Simulation summary

Crystal & Space group & Case & Functional & Remark & CBM effective mass [m₀] \\
\hline
ordered Zn0.8Hg0.2Se0.2Te0.8 & P1 & +1.6% biaxial strain parallel to (001) & DFT-r2SCAN & - & 0.09 \\
Ca4SnTe5 & I4/mmm & at 1.5 GPa & DFT-PBEsol & doubtful & 0.12 \\
YIn3AlN5 & R3m & - & DFT-r2SCAN & - & 0.13 \\
MgCdPb2O4 & Pmm2 & on the lattice of MgCdSn2O4 & rev-vdW-DF2 & doubtful & 0.49 \\
Rb3SiH7 & P4/mbm & on the lattice of K3SiH7 & DFT-PBEsol & doubtful & 0.44 \\
C5H10CdN4O4S2 & P212121 & at 6 GPa & PBEsol+D3(BJ) & - & 3.42 \\
C11H17NO3 & P1 & - & HISS & doubtful & 3.59 \\
cadmium hexafluorozirconate (CdZrF6) & Cmme & - & DFT-PBEsol & - & 0.65 \\
Hf2FePtSb2 & I-42d & +1.2% biaxial strain parallel to (001) & DFT-PBEsol & doubtful & 2.66 \\
HgBH5 & C2/c & - & GLLB-SC & - & 0.40 \\
ordered In0.125Ga0.625Al0.25As & C2 & at 1.5 GPa & GLLB-SC & - & 0.08 \\
C4H7BrINTe2 & Cc & under uniaxial strain of -1% in the [001] direction & DFT-r2SCAN & doubtful & 2.55 \\
I2Br & C2 & under uniaxial strain of -0.5% in the [100] direction & GLLB-SC & - & 0.85 \\
GeMg3O4 & R-3m & - & PBEsol+U & - & 0.98 \\
PbZnS2 & I-42d & - & DFT-r2SCAN & doubtful & 0.45 \\
InSnS3 & C2/m & on the lattice of InGeS3 & vdW-DF-cx & - & 0.27 \\